First-principles data

When Mo(CH₃)Cl* → MoCl* + CH₃* on Mo(110) is calculated with optB88-vdW//rev-vdW-DF2 (remark: this method puts whole depositions too far uphill), the reaction energy (each species adsorbed separately) is 0.12 eV.